Al3Rh5 in No. 65, under biaxial strain of +2% in the (010) plane, other dimensions fixed | BLYP | density of states within about 0.2 eV of the Fermi level: 0.663 states/eV per atom
TaNi3Ge2 in P63/mmc | r2SCAN | calculated band gap: 0.00 eV
Al7PSb6 in No. 119, +0.5% strain applied along the [100] axis | r2SCAN | volume: 28.2 Å³/atom
RuNiLaGe2 in No. 119 | HSE06 | volume: 17.9 Å³/atom
Sn4AuNi2 in No. 166, biaxially strained by +2.4% in the (11-20) plane | r2SCAN | calculated band gap: 0.00 eV
SnBePAs in No. 24 | HSE12s | calculated smallest direct gap: 1.430 eV
RhMgBa2O6 in No. 225 | PBEsol (remark: not the ground state) | volume: 12.8 Å³/atom
Sn2C3Si3 in Amm2 | revTPSS | formation energy: 0.65 eV/atom